First-principles data

## tetragonal Ru1 Sn1 Ti1 Zn1 (I4̄m2, tetragonal)
PET-OMAD-S (machine-learned potential) results
lowest Γ-point phonon frequency excluding acoustic modes (imaginary reported as negative): 116.0 cm⁻¹

## rutile-type ZrO₂ (P4₂/mnm, tetragonal)
r²SCAN results
highest Γ-point phonon frequency of the simulation cell: 777.8 cm⁻¹

## rhombohedral Al5 As2 P3 (R3m, rhombohedral)
r²SCAN-L results
effective mass of electrons: 0.34 m_0

## orthorhombic Hf3 O8 Sn1 (Immm, orthorhombic)
r²SCAN results
density: 8.681 g/cm3
mean NN distance: 2.075 angstrom
lattice constant a: 6.434 angstrom
cell parameter along the b axis: 6.803 angstrom
lattice parameter c: 6.837 angstrom
⟨dNN⟩ (Sn site, 6-fold coordination): 2.074 angstrom